First-principles data

We ran r2SCAN meta-GGA on Mg6Pd2In (space group Immm) and found that its plasma frequency is 4.51 eV, its RMS Fermi velocity is 6.75 ×10⁵ m/s, its ρ·λ is 17.8 ×10⁻¹⁶ Ω m², its lowest plasma frequency ω$_{p}$ is 4.15 eV, its maximum plasma energy ħω_p is 4.83 eV and its ρλ along the most favorable axis is 15.4 ×10⁻¹⁶ Ω m².
When orthorhombic AgRuMg$_{4}$La$_{2}$ (space group Amm2) is calculated with r2SCAN meta-GGA, the plasma frequency is 3.06 eV, the RMS Fermi velocity is 3.46 ×10⁵ m/s, the ρ·λ is 20.0 ×10⁻¹⁶ Ω m², the lowest plasma frequency ω$_{p}$ is 2.20 eV, the maximum plasma energy ħω_p is 3.82 eV and the ρλ along the most favorable axis is 13.3 ×10⁻¹⁶ Ω m².
When hexagonal RhMgEu (space group P$\bar{6}$2m) is calculated with r2SCAN meta-GGA, the plasma frequency is 2.22 eV, the RMS Fermi velocity is 2.02 ×10⁵ m/s, the ρ·λ is 24.5 ×10⁻¹⁶ Ω m², the lowest plasma frequency ω$_{p}$ is 2.11 eV, the maximum plasma energy ħω_p is 2.41 eV and the ρλ along the most favorable axis is 20.7 ×10⁻¹⁶ Ω m².
We ran r2SCAN meta-GGA on monoclinic Sn$_{3}$CoY$_{2}$ (space group Cm) and found that its plasma frequency is 1.97 eV, its RMS Fermi velocity is 2.61 ×10⁵ m/s, its ρ·λ is 35.8 ×10⁻¹⁶ Ω m², its lowest plasma frequency ω$_{p}$ is 1.76 eV, its maximum plasma energy ħω_p is 2.33 eV and its ρλ along the most favorable axis is 26.9 ×10⁻¹⁶ Ω m².
We ran r2SCAN meta-GGA on tetragonal SnIn$_{4}$Zn$_{3}$Ba$_{2}$ (space group P$\bar{4}$m2) and found that its plasma frequency is 4.14 eV, its RMS Fermi velocity is 6.77 ×10⁵ m/s, its ρ·λ is 20.8 ×10⁻¹⁶ Ω m², its lowest plasma frequency ω$_{p}$ is 2.70 eV, its maximum plasma energy ħω_p is 4.69 eV and its ρλ along the most favorable axis is 16.6 ×10⁻¹⁶ Ω m².
We ran r2SCAN meta-GGA on orthorhombic FeHf$_{3}$Sc$_{3}$Te$_{2}$ (space group Amm2) and found that its plasma frequency is 2.56 eV, its RMS Fermi velocity is 2.78 ×10⁵ m/s, its ρ·λ is 22.4 ×10⁻¹⁶ Ω m², its lowest plasma frequency ω$_{p}$ is 1.62 eV, its maximum plasma energy ħω_p is 3.73 eV and its ρλ along the most favorable axis is 11.1 ×10⁻¹⁶ Ω m².
When monoclinic SnSbSe$_{4}$ (space group P2/m) is calculated with r2SCAN+rVV10, the plasma frequency is 2.57 eV, the RMS Fermi velocity is 4.37 ×10⁵ m/s, the ρ·λ is 34.2 ×10⁻¹⁶ Ω m², the lowest plasma frequency ω$_{p}$ is 1.54 eV, the maximum plasma energy ħω_p is 3.16 eV and the ρλ along the most favorable axis is 22.4 ×10⁻¹⁶ Ω m².
We ran r2SCAN meta-GGA on Sr2CuAu3Ge4 (space group P-4m2) and found that its plasma frequency is 5.04 eV, its RMS Fermi velocity is 7.50 ×10⁵ m/s, its ρ·λ is 15.0 ×10⁻¹⁶ Ω m², its lowest plasma frequency ω$_{p}$ is 4.24 eV, its maximum plasma energy ħω_p is 5.40 eV and its ρλ along the most favorable axis is 12.9 ×10⁻¹⁶ Ω m².
We ran r2SCAN meta-GGA on hexagonal Al$_{2}$Co$_{3}$Y (space group P6/mmm) and found that its plasma frequency is 3.11 eV, its RMS Fermi velocity is 2.99 ×10⁵ m/s, its ρ·λ is 17.5 ×10⁻¹⁶ Ω m², its lowest plasma frequency ω$_{p}$ is 1.99 eV, its maximum plasma energy ħω_p is 4.60 eV and its ρλ along the most favorable axis is 9.36 ×10⁻¹⁶ Ω m².
We ran r2SCAN meta-GGA on Au5Al (space group Cmmm) and found that its plasma frequency is 7.22 eV, its RMS Fermi velocity is 11.0 ×10⁵ m/s, its ρ·λ is 10.7 ×10⁻¹⁶ Ω m², its lowest plasma frequency ω$_{p}$ is 6.56 eV, its maximum plasma energy ħω_p is 7.57 eV and its ρλ along the most favorable axis is 9.59 ×10⁻¹⁶ Ω m².
We ran r2SCAN meta-GGA on Y3Co2Pt (space group P4/mmm) and found that its plasma frequency is 4.58 eV, its RMS Fermi velocity is 6.51 ×10⁵ m/s, its ρ·λ is 16.2 ×10⁻¹⁶ Ω m², its lowest plasma frequency ω$_{p}$ is 4.22 eV, its maximum plasma energy ħω_p is 4.76 eV and its ρλ along the most favorable axis is 14.6 ×10⁻¹⁶ Ω m².
We ran r2SCAN meta-GGA on Ho2Re3Si5 (space group P4/mnc) and found that its plasma frequency is 2.02 eV, its RMS Fermi velocity is 2.66 ×10⁵ m/s, its ρ·λ is 35.1 ×10⁻¹⁶ Ω m², its lowest plasma frequency ω$_{p}$ is 1.24 eV, its maximum plasma energy ħω_p is 3.02 eV and its ρλ along the most favorable axis is 16.9 ×10⁻¹⁶ Ω m².